First-principles data

amorphous In-Ga oxide (In:Ga = 1:5), In atom (neighbours O at 2.13, 2.13, 2.13, 2.14, 2.25 and 2.35 Å; nearest metal Ga at 3.15 Å; 4.86 Å from the defect) at an O vacancy holding one H (charge 0; as H on metal; the missing O was bonded to 1 In and 2 Ga; nearest metals Ga at 1.7 Å, In at 1.9 Å, Ga at 2.3 Å, Ga at 3.3 Å and In at 3.4 Å) by HSE06 on r2SCAN geometries (remark: a learned potential made the glass; this form is never the stable one in HSE06) => net s spin on the atom (in its PAW sphere) 0.003 electrons, net p spin on the atom (in its PAW sphere) 0.002 electrons, net d spin on the atom (in its PAW sphere) 0.001 electrons
reaction Cu(hfac)(vtms)(g) + 21/16 O2(g) → Cu(s) + vtms(g) + 5/4 CF4(g) + 7/8 CO2(g) + 23/8 CO(g) + HF(g), hfac: hexafluoroacetylacetonate, vtms: vinyltrimethylsilane, SiC5H12 by r2SCAN+rVV10//rev-vdW-DF2 (remark: this method missed its lab check, putting depositions too far uphill) => electronic reaction energy -3.06 eV, reaction free energy with each gas at 1 bar (200 °C) -6.88 eV, reaction free energy with each gas at 1 bar (300 °C) -7.61 eV, reaction free energy with each gas at 1 bar (400 °C) -8.34 eV
polar orthorhombic (Pca21) Hf0.5Zr0.5O2 with Ca on 6.25% of the cation sites and compensating vacancies on 3.12% of the O sites, clamped to the polar phase's (111) plane at 0% biaxial strain, in its own lowest orientation, one quasi-random Hf15Zr15Ca2O62 cell by r2SCAN+rVV10 => volume per cation site 33.85 Å³, mean in-plane stress (positive if tensile) 0.1 GPa
Al4Sb3As (P-43m, No. 215), Ag_i center, chemically ordered alloy by DD-RSH-CAM => distance from the Ag atom to its nearest neighbour, Al (charge +1) 2.78 Å, distance from the Ag atom to its nearest neighbour, Al (charge 0) 2.80 Å
GaAl3P4 (P-43m), Ge on P's site, an ordered alloy, in the growth that favours it most, with chemical potentials relative to the elements of 0 eV for Ge and -1.05 eV for P by r2SCAN with HSE06 band edges (remark: not converged with the cell's size; not checked against measurements) => formation energy with Fermi level at valence band top (charge +2) 1.48 eV
aluminum nitride (AlN), nearest-neighbor Zr_Al–O_N pair, most stable geometry for each charge state by DFT-r2SCAN (remark: not checked against measurements) => lowest principal value of the elastic dipole (positive if it expands the crystal) (charge -1, Fermi level at the valence band top) 9.4 eV, middle principal value of the elastic dipole (positive if it expands the crystal) (charge -1, Fermi level at the valence band top) 22.0 eV, highest principal value of the elastic dipole (positive if it expands the crystal) (charge -1, Fermi level at the valence band top) 23.2 eV
clean, distorted cubic TaN(100) surface, Cl atom (bonded to Al, and to Ta of the surface) of intact adsorbed AlMe2Cl, θ = 0.65 nm⁻² by PBEsol ΔSCF on r2SCAN+rVV10 geometries (remark: not checked against measurements; the thin slab distorts; the surface is metastable, as it has a lower form; the slab is probably too thin, so it may be 0.4 eV off) => core-level Cl 2p3/2 binding-energy shift (relative to Cl bonded to Al in gaseous AlMe2Cl, after adding the adsorbate-free surface's work function) -1.73 eV
CaO:Ba (rock salt, 4 Ba_Ca in 16 f.u.), P1, one SQS, σ_ij = 0, pseudocubic frame with a ≤ b ≤ c by DFT-PBEsol (remark: the same calculation in PBEsol on the r2SCAN+rVV10 structure missed its lab check) => optical permittivity along a 4.14, optical permittivity along b 4.04, optical permittivity along c 4.04
second transition state in the aqueous oxidation of the Si-Si bond of Si(OH)3-SiH2BH3⁻ (a cluster model of boron-doped silicon) by HO2⁻, 3 further explicit waters, etchant at 1 mol/L, multistep oxidation; at this point: Si-O forms, Si-Si breaks, O-O breaks and H transfer by B3LYP-D4/C-PCM (remark: continuum solvation is poor at so high a charge) => Si-Si distance (bond to the leaving group) 2.447 Å, magnitude of the imaginary frequency 474 cm-1
Si-for-W substitution in amorphous W39Si23N38, averaged over sites by RPBE on r2SCAN geometries (remark: not checked against measurements; a learned potential made the glass; sites were chosen for an easy hop of the host's atom) => barrier to hop into a neighbouring W vacancy 0.58 eV
pristine TiN(100), Br atom (bonded to Ti of the surface) of reacted SiBr4 (split into Br3Si (on Ti) and Br (on Ti)), θ = 0.86 nm⁻² by r2SCAN ΔSCF on r2SCAN+rVV10 geometries (remark: not checked against measurements; other products may be lower) => core-level Br 3d5/2 binding-energy shift (relative to Br bonded to Si in gaseous SiBr4, after adding the adsorbate-free surface's work function) -5.50 eV, initial-state part of the Br 3d5/2 shift (relative to Br bonded to Si in gaseous SiBr4, after adding the adsorbate-free surface's work function) -3.26 eV, final-state (screening) part of the Br 3d5/2 shift (relative to Br bonded to Si in gaseous SiBr4, after adding the adsorbate-free surface's work function) -2.24 eV
CHCHCHC adsorbed on Al-terminated Ni2Al3(10-11) by rev-vdW-DF2 => shortest bond from adsorbate C to surface Al 2.02 Å, longest C-C bond length within the adsorbate 1.49 Å, C-H bond length within the adsorbate 1.10 Å
gallium antimonide (GaSb), Sb_Ga center, N↑ − N↓ equivalent to 0 μB at q = +2 and 1 μB at q = +1 by DD-r2SCAN (remark: such values missed their lab check) => vertical emission energy if radiative (electron capture at charge +2) 0.33 eV, vertical photoionization energy (electron release from charge +1) 0.51 eV, vertical emission energy if radiative (hole capture at charge +1) 0.20 eV, vertical photoionization energy (hole release from charge +2) 0.37 eV
one adsorbed Re atom on the bare (100) surface of MgO by r2SCAN+rVV10 => distance to the nearest O atom (at the easiest hop's saddle) 2.57 Å, height above the clean surface's outermost atom (at the easiest hop's saddle) 2.20 Å, Bader charge (at the easiest hop's saddle) -0.13 e, magnitude of its Hirshfeld spin moment (at the easiest hop's saddle) 4.64 μB
Ru substituting Co at the Σ3 (112)[1-10] symmetric tilt GB in Fm3̄m fluorite CoSi2, 1 solute atom per 1.04 nm² by DFT-r2SCAN (remark: not checked against measurements; the fracture surfaces are metastable) => Rice-Wang change in the work of separation per solute atom (negative if embrittling) (solute at its most stable site on either fracture surface) -0.06 eV, change in the work of separation per area (solute at its most stable site on either fracture surface) -0.01 J/m², free-surface segregation energy from a substitutional site in bulk CoSi2 (negative if bound) (solute at its most stable site on either fracture surface) -1.08 eV
amorphous oxide with a metal composition of In:Ga:Zn = 5:1:6, O atom (neighbours Zn at 1.94 Å (which has 3 O), Zn at 1.97 Å (4 O), Zn at 1.99 Å (3 O), Zn at 2.03 Å (4 O); 2.61 Å from the defect) at an O vacancy (charge 0; the missing O was bonded to 2 In and 2 Zn; nearest metals In at 1.7 Å, Zn at 1.7 Å, In at 2.4 Å, Zn at 2.7 Å and Zn at 3.1 Å), 1 eV smearing, energy calibration from the experimental ZnO peak position by r2SCAN with a full core hole (remark: not checked against measurements; a learned potential made the glass) => peak cross-section of the O K-edge absorption (1st of 3 peaks) 1.11 Mb, peak cross-section of the O K-edge absorption (2nd of 3 peaks) 0.81 Mb, peak cross-section of the O K-edge absorption (3rd of 3 peaks) 0.39 Mb